| Compound | System | Method | Remark | log10(k_reverse [s⁻¹]) at 125 °C, incl. ZPE | log10(k_reverse [s⁻¹]) at 400 °C, incl. ZPE |
|---|---|---|---|---|---|
| V_O near the a-Al₂O₃/a-InGaZn₄O₇ interface | 2.6 Å into the amorphous InGaZn4O7 from interface 2, total charge +2, reaction: H in the O vacancy + H on a nearby anion → the vacancy + H2 | HISS + transition-state theory with a kT/h prefactor | one path at one site in one model; not checked against measurements | 7.5 | 9.9 |